Relaxed structures from a DFT study of AlBrCl adsorbed on Al-terminated D023-ZrAl3(110)

They can include metastable forms and reference structures, such as a clean host or a free molecule. Learned potentials proposed many of the starting structures, and made any amorphous part.

A slab (Al67BrClZr18), relaxed in rev-vdW-DF2 with the first 48 atoms held:
87
Lattice="12.1265 0 0 -0.2084 12.1247 0 0 0 25" pbc="T T F"
Al 6.063 0 6
Al 0.993 1.01 6
Al 8.05 2.021 6
Al 2.979 3.031 6
Al 10.036 4.042 6
Al 4.966 5.052 6
Al -0.104 6.062 6
Al 6.952 7.073 6
Al 1.882 8.083 6
Al 8.938 9.094 6
Al 3.869 10.104 6
Al 10.925 11.114 6
Al 3.529 0.505 7.417
Zr 10.662 1.439 7.417
Zr 5.437 2.602 7.417
Al 0.444 3.537 7.417
Al 7.502 4.546 7.417
Zr 2.508 5.481 7.417
Zr 9.41 6.644 7.417
Al 4.416 7.579 7.417
Al 11.474 8.588 7.417
Zr 6.481 9.523 7.417
Zr 1.256 10.685 7.417
Al 8.389 11.62 7.417
Al 6.063 0 8.834
Al 0.993 1.01 8.834
Al 8.05 2.021 8.834
Al 2.979 3.031 8.834
Al 10.036 4.042 8.834
Al 4.966 5.052 8.834
Al -0.104 6.062 8.834
Al 6.952 7.073 8.834
Al 1.882 8.083 8.834
Al 8.938 9.094 8.834
Al 3.869 10.104 8.834
Al 10.925 11.114 8.834
Zr 3.451 0.581 10.25
Al 10.584 1.516 10.25
Al 5.515 2.525 10.25
Zr 0.522 3.46 10.25
Zr 7.423 4.623 10.25
Al 2.43 5.558 10.25
Al 9.488 6.567 10.25
Zr 4.495 7.502 10.25
Zr 11.396 8.665 10.25
Al 6.403 9.599 10.25
Al 1.334 10.608 10.25
Zr 8.467 11.543 10.25
Al 8.053 2.018 11.587
Al 10.04 4.044 11.584
Al -0.102 6.048 11.593
Al 1.874 8.085 11.582
Al 3.869 10.108 11.587
Al 5.853 12.122 11.586
Al 1.005 1.025 11.726
Al 2.96 3.016 11.722
Al 4.969 5.057 11.703
Al 6.938 7.066 11.705
Al 8.96 9.116 11.736
Al 10.913 11.105 11.72
Zr 5.441 2.586 13.047
Zr 9.425 6.622 13.049
Zr 1.269 10.683 13.05
Zr 10.653 1.448 13.06
Zr 2.498 5.497 13.052
Zr 6.484 9.517 13.07
Al 11.444 8.637 13.338
Al 3.464 0.569 13.417
Al 0.486 3.505 13.435
Al 7.403 4.618 13.365
Al 4.478 7.516 13.421
Al 8.449 11.572 13.387
Al 8.038 2.019 14.244
Al 10 4.005 14.225
Al 1.912 8.101 14.23
Al 3.875 10.109 14.242
Al 5.855 12.117 14.243
Al -0.031 6.096 14.326
Al 1 1.024 14.55
Al 2.962 3.023 14.546
Al 4.951 5.043 14.508
Al 10.912 11.082 14.548
Al 6.925 7.094 14.597
Al 8.934 9.128 14.561
Al 9.579 6.519 15.743
Cl 11.494 6.375 16.886
Br 7.758 6.478 17.286

A slab (Al67BrClZr18), relaxed in rev-vdW-DF2 with the first 48 atoms held:
87
Lattice="12.1265 0 0 -0.2084 12.1247 0 0 0 25" pbc="T T F"
Al 6.063 0 6
Al 0.993 1.01 6
Al 8.05 2.021 6
Al 2.979 3.031 6
Al 10.036 4.042 6
Al 4.966 5.052 6
Al -0.104 6.062 6
Al 6.952 7.073 6
Al 1.882 8.083 6
Al 8.938 9.094 6
Al 3.869 10.104 6
Al 10.925 11.114 6
Al 3.529 0.505 7.417
Zr 10.662 1.439 7.417
Zr 5.437 2.602 7.417
Al 0.444 3.537 7.417
Al 7.502 4.546 7.417
Zr 2.508 5.481 7.417
Zr 9.41 6.644 7.417
Al 4.416 7.579 7.417
Al 11.474 8.588 7.417
Zr 6.481 9.523 7.417
Zr 1.256 10.685 7.417
Al 8.389 11.62 7.417
Al 6.063 0 8.834
Al 0.993 1.01 8.834
Al 8.05 2.021 8.834
Al 2.979 3.031 8.834
Al 10.036 4.042 8.834
Al 4.966 5.052 8.834
Al -0.104 6.062 8.834
Al 6.952 7.073 8.834
Al 1.882 8.083 8.834
Al 8.938 9.094 8.834
Al 3.869 10.104 8.834
Al 10.925 11.114 8.834
Zr 3.451 0.581 10.25
Al 10.584 1.516 10.25
Al 5.515 2.525 10.25
Zr 0.522 3.46 10.25
Zr 7.423 4.623 10.25
Al 2.43 5.558 10.25
Al 9.488 6.567 10.25
Zr 4.495 7.502 10.25
Zr 11.396 8.665 10.25
Al 6.403 9.599 10.25
Al 1.334 10.608 10.25
Zr 8.467 11.543 10.25
Al 8.046 2.024 11.587
Al 10.037 4.045 11.587
Al -0.104 6.059 11.588
Al 1.891 8.081 11.582
Al 3.865 10.118 11.59
Al 5.85 12.122 11.585
Al 1.012 1.026 11.722
Al 2.967 3.016 11.726
Al 4.977 5.061 11.719
Al 6.932 7.05 11.735
Al 8.952 9.1 11.705
Al 10.921 11.11 11.702
Zr 10.657 1.456 13.047
Zr 2.495 5.483 13.049
Zr 6.465 9.543 13.049
Zr 5.446 2.594 13.06
Zr 9.407 6.65 13.071
Zr 1.266 10.67 13.05
Al 4.449 7.525 13.34
Al 3.485 0.539 13.433
Al 0.509 3.472 13.416
Al 7.442 4.593 13.386
Al 11.413 8.652 13.428
Al 8.487 11.546 13.364
Al 6.096 0.037 14.227
Al 8.061 2.022 14.244
Al 10.036 4.05 14.243
Al 12.017 6.057 14.243
Al 1.855 8.065 14.231
Al 3.799 10.073 14.313
Al 1.009 1.018 14.546
Al 4.979 5.081 14.547
Al 10.941 11.125 14.506
Al 2.972 3.017 14.55
Al 6.956 7.035 14.554
Al 8.966 9.073 14.606
Al 6.353 9.65 15.746
Cl 8.159 9.661 17.07
Br 4.399 9.808 17.101

A slab (Al67BrClZr18), relaxed in rev-vdW-DF2 with the first 48 atoms held:
87
Lattice="12.1265 0 0 -0.2084 12.1247 0 0 0 25" pbc="T T F"
Al 6.063 0 6
Al 0.993 1.01 6
Al 8.05 2.021 6
Al 2.979 3.031 6
Al 10.036 4.042 6
Al 4.966 5.052 6
Al -0.104 6.062 6
Al 6.952 7.073 6
Al 1.882 8.083 6
Al 8.938 9.094 6
Al 3.869 10.104 6
Al 10.925 11.114 6
Al 3.529 0.505 7.417
Zr 10.662 1.439 7.417
Zr 5.437 2.602 7.417
Al 0.444 3.537 7.417
Al 7.502 4.546 7.417
Zr 2.508 5.481 7.417
Zr 9.41 6.644 7.417
Al 4.416 7.579 7.417
Al 11.474 8.588 7.417
Zr 6.481 9.523 7.417
Zr 1.256 10.685 7.417
Al 8.389 11.62 7.417
Al 6.063 0 8.834
Al 0.993 1.01 8.834
Al 8.05 2.021 8.834
Al 2.979 3.031 8.834
Al 10.036 4.042 8.834
Al 4.966 5.052 8.834
Al -0.104 6.062 8.834
Al 6.952 7.073 8.834
Al 1.882 8.083 8.834
Al 8.938 9.094 8.834
Al 3.869 10.104 8.834
Al 10.925 11.114 8.834
Zr 3.451 0.581 10.25
Al 10.584 1.516 10.25
Al 5.515 2.525 10.25
Zr 0.522 3.46 10.25
Zr 7.423 4.623 10.25
Al 2.43 5.558 10.25
Al 9.488 6.567 10.25
Zr 4.495 7.502 10.25
Zr 11.396 8.665 10.25
Al 6.403 9.599 10.25
Al 1.334 10.608 10.25
Zr 8.467 11.543 10.25
Al 6.049 0.003 11.594
Al 8.052 2.012 11.581
Al 10.04 4.042 11.587
Al 12.019 6.061 11.586
Al 1.879 8.086 11.587
Al 3.871 10.108 11.584
Al 1.008 1.023 11.726
Al 2.965 3.012 11.722
Al 4.971 5.056 11.703
Al 6.946 7.059 11.705
Al 8.961 9.116 11.736
Al 10.915 11.102 11.72
Zr 10.66 1.452 13.05
Zr 2.492 5.485 13.047
Zr 6.459 9.537 13.049
Zr 5.453 2.592 13.052
Zr 9.404 6.647 13.07
Zr 1.264 10.676 13.06
Al 8.438 11.591 13.337
Al 3.497 0.546 13.434
Al 0.51 3.474 13.417
Al 7.438 4.606 13.42
Al 4.49 7.482 13.364
Al 11.425 8.648 13.388
Al 8.068 2.052 14.23
Al 10.041 4.049 14.242
Al 12.014 6.063 14.243
Al 1.881 8.072 14.244
Al 3.832 10.067 14.225
Al 6.096 0.075 14.327
Al 1.007 1.018 14.55
Al 2.973 3.014 14.546
Al 4.958 5.038 14.508
Al 10.893 11.101 14.548
Al 6.974 7.046 14.596
Al 8.973 9.09 14.561
Al 6.352 9.691 15.743
Cl 6.174 11.612 16.877
Br 6.338 7.878 17.292

A slab (Al67BrClZr18), relaxed in rev-vdW-DF2 with the first 48 atoms held:
87
Lattice="12.1265 0 0 -0.2084 12.1247 0 0 0 25" pbc="T T F"
Al 6.063 0 6
Al 0.993 1.01 6
Al 8.05 2.021 6
Al 2.979 3.031 6
Al 10.036 4.042 6
Al 4.966 5.052 6
Al -0.104 6.062 6
Al 6.952 7.073 6
Al 1.882 8.083 6
Al 8.938 9.094 6
Al 3.869 10.104 6
Al 10.925 11.114 6
Al 3.529 0.505 7.417
Zr 10.662 1.439 7.417
Zr 5.437 2.602 7.417
Al 0.444 3.537 7.417
Al 7.502 4.546 7.417
Zr 2.508 5.481 7.417
Zr 9.41 6.644 7.417
Al 4.416 7.579 7.417
Al 11.474 8.588 7.417
Zr 6.481 9.523 7.417
Zr 1.256 10.685 7.417
Al 8.389 11.62 7.417
Al 6.063 0 8.834
Al 0.993 1.01 8.834
Al 8.05 2.021 8.834
Al 2.979 3.031 8.834
Al 10.036 4.042 8.834
Al 4.966 5.052 8.834
Al -0.104 6.062 8.834
Al 6.952 7.073 8.834
Al 1.882 8.083 8.834
Al 8.938 9.094 8.834
Al 3.869 10.104 8.834
Al 10.925 11.114 8.834
Zr 3.451 0.581 10.25
Al 10.584 1.516 10.25
Al 5.515 2.525 10.25
Zr 0.522 3.46 10.25
Zr 7.423 4.623 10.25
Al 2.43 5.558 10.25
Al 9.488 6.567 10.25
Zr 4.495 7.502 10.25
Zr 11.396 8.665 10.25
Al 6.403 9.599 10.25
Al 1.334 10.608 10.25
Zr 8.467 11.543 10.25
Al 6.065 0.003 11.586
Al 8.049 2.017 11.587
Al 10.044 4.04 11.582
Al 12.02 6.077 11.594
Al 1.878 8.081 11.584
Al 3.865 10.107 11.587
Al 1.005 1.02 11.72
Al 2.958 3.009 11.736
Al 4.98 5.059 11.705
Al 6.949 7.067 11.703
Al 8.958 9.108 11.722
Al 10.912 11.1 11.726
Zr 10.649 1.441 13.05
Zr 2.493 5.503 13.048
Zr 6.476 9.539 13.047
Zr 5.434 2.608 13.07
Zr 9.42 6.628 13.052
Zr 1.265 10.677 13.06
Al 0.474 3.488 13.338
Al 3.469 0.553 13.388
Al 7.44 4.609 13.421
Al 4.515 7.506 13.364
Al 11.432 8.619 13.434
Al 8.454 11.555 13.417
Al 6.063 0.008 14.243
Al 8.043 2.016 14.242
Al 10.006 4.023 14.23
Al 1.918 8.12 14.225
Al 3.88 10.106 14.244
Al 11.948 6.028 14.327
Al 1.006 1.042 14.548
Al 6.967 7.081 14.508
Al 8.956 9.101 14.546
Al 10.918 11.1 14.55
Al 2.984 2.997 14.56
Al 4.993 5.03 14.596
Al 2.339 5.608 15.743
Cl 0.418 5.752 16.88
Br 4.155 5.649 17.289
